First-principles data

r2SCAN+rVV10 run on α-cristobalite SiO2(101) with 4.9 Si-H per nm², etch step (*O)3SiH + HCl(g) → (*O)3SiCl + H2(g) (HCl replacing H), simulation box with 1.63 nm² in-plane area (remark: charges from the smooth valence density) finished: net atomic charge of the reacting Si in the TS from Bader analysis = 3.16 e, net atomic charge of the reacting Cl in the TS from Bader analysis = -0.61 e